Computed values

| Crystal | Symmetry | System | Functional | Calculated smallest direct gap [eV] |
|---|---|---|---|---|
| SrNiF6 | R-3m | - | HISS | 4.945 |
| ordered CdSe0.5Te0.5 | P4/nmm, tetragonal | (100) surface, thickness t = 4.2 Å | HSE06 | 1.351 |
| CsScCdCl6 | P312, trigonal | - | HSE06 | 5.187 |
| NaCNS | Pnma | (010) surface, 10.0 Å film | HSE12s | 5.164 |
| RbAu2PSe4 | I222 | (010) surface, 16.0 Å film | GAM | 1.649 |
| CdHgSeTe | R3m, rhombohedral | (11-20) surface, thickness t = 4.5 Å | HSEsol | 2.199 |
| CsAgS3 | C2/c, monoclinic | - | PBEsol | 1.388 |
| MgCdZnS3 | P63mc | - | r2SCAN | 2.255 |